Computed values

## Si(100)-(2×1), with one H on each dimer atom, after 3.4 exchanges per nm² of H for F, one impact of a neutral 25 eV Ar atom, incident along the normal, on a line that passes 1.44 Å from F 1.5 Å above the top and 1.75 Å from Si at the top, slab at 0 K
r²SCAN molecular dynamics results
remark: one trajectory, not a mean
final Ek(remaining atoms) at t = 339 fs: 6.48 eV
rise in the system's potential energy when the run ends at 339 fs: 8.80 eV
final energy loss to the surrounding solid through damping after 339 fs: 5.35 eV

## zinc-blende GaP in F4̄3m, no. 216, tellurium-nitrogen pair (TeP–NP), charge state +1
r2SCAN results
remark: such values missed their lab check, which had only other elements; one k-point can split like atoms by about 0.3 eV
Ga 2p binding energy shift relative to defect-free bulk in the initial-state approximation (single atom 1.4 Å from the defect centre): 0.91 eV
ΔEB(Ga 2p) relative to the perfect crystal (initial state, mean of 2 atoms 2.8 Å from the defect centre): 0.75 eV
ΔEB(Ga 2p) relative to the perfect crystal (initial state, mean of 2 atoms 3.3 Å from the defect centre): 0.46 eV
Ga 2p binding energy shift relative to defect-free bulk in the initial-state approximation (single atom 3.8 Å from the defect centre): 0.61 eV
ΔEB(P 2p) relative to the perfect crystal (initial state, mean of 2 atoms 4.2 Å from the defect centre): 0.24 eV
Ga 2p binding energy shift relative to defect-free bulk in the initial-state approximation (single atom 4.4 Å from the defect centre): 0.54 eV

## Rh(PF₃)(ads) on P-precovered Rh(111) with an P areal density of 6.0 × 10^14 cm⁻², in-plane cell area 1.01 nm²
r²SCAN+rVV10//rev-vdW-DF2 results
remark: the same calculation in rev-vdW-DF2 missed its lab check on clean surfaces; the slab's lower magnetic state isn't used
formation energy ΔEf with respect to solid rhodium and gaseous HF, PH₃ and H₂: -3.14 eV

## single Fe atom adsorbed on Pd(100)
transition-state theory on RPBE with PBEsol's prefactor results
remark: the same calculation in r2SCAN+rVV10 missed its lab check on barriers; the slab's magnetism may be an artefact; the prefactor is assumed, and may be tenfold off
rate constant kex(25 °C) per path for exchange with a surface atom: 8000 s⁻¹
rate constant kex(100 °C) per path for exchange with a surface atom: 450000 s⁻¹
rate constant kex(250 °C) per path for exchange with a surface atom: 4.4e+07 s⁻¹
rate constant kex(400 °C) per path for exchange with a surface atom: 5.6e+08 s⁻¹